First-principles data

Crystal & Case & Method & Remark & Desorption energy of the gaseous product [eV] \\
\hline
amorphous SiO2 with 4.1 F per nm² & etch step (*O)SiF3 + FNO(g) → *ONO + SiF4(g) (FNO breaking the last Si-O back bond; once the site has reacted with 2 HF), at the Si that starts bonded to F at 1.56, F at 1.57, F at 1.57 and O at 1.60 Å, whose 1.60 Å bond breaks, 1.45 nm² cell & r2SCAN+rVV10 & not checked against measurements; a better way to the gas may need less; one patch of a glass that a learned potential made; one site of one small amorphous model; the surface is metastable, as it has a lower form & 0.23 \\